DFT results

LaU2O7 (space group P21/m) by HSE06 -> calculated bandgap energy 2.04 eV
Cs3RhF7 (space group P4/mbm) by HSE06 -> calculated bandgap energy 2.14 eV
CaSn(OH)2Br2 (space group P3m1) by HSE06 -> calculated bandgap energy 3.22 eV
Ac2Be2SiO7 (space group P-421m) by HSE06 -> calculated bandgap energy 5.85 eV